Simulation summary

compound  symmetry  functional  calculated direct gap Eg^dir [eV]
Be2AsBr  I-42d  HSE06  3.12